First-principles data

[r²SCAN+rVV10 shifted to the HSE06 gap] ZrSiTe4 (Cmc21): refractive index at long wavelengths = 3.59, electronic permittivity = 12.9, refractive index at 589 nm = 4.07, birefringence at long wavelengths = 0.467, birefringence at 589 nm = 0.494, onset of direct absorption at 1 per μm = 1.20 eV
[r²SCAN+rVV10 shifted to the HSE06 gap] Rb2CuBr5 (I4mm): refractive index at long wavelengths = 3.07, electronic permittivity = 9.43, refractive index at 589 nm = 1.07, birefringence at long wavelengths = 1.242, birefringence at 589 nm = 0.537, onset of direct absorption at 1 per μm = 1.00 eV
[r²SCAN shifted to the HSE06 gap] EuSiN2 (I-42d): refractive index at long wavelengths = 2.38, electronic permittivity = 5.65, refractive index at 589 nm = 2.57, birefringence at long wavelengths = 0.093, birefringence at 589 nm = 0.132, Abbe number = 5.5
[r²SCAN+rVV10 shifted to the HSE06 gap] InYSe3 (R3m): refractive index at long wavelengths = 2.63, electronic permittivity = 6.91, refractive index at 589 nm = 2.90, birefringence at long wavelengths = 0.098, birefringence at 589 nm = 0.194, onset of direct absorption at 1 per μm = 1.66 eV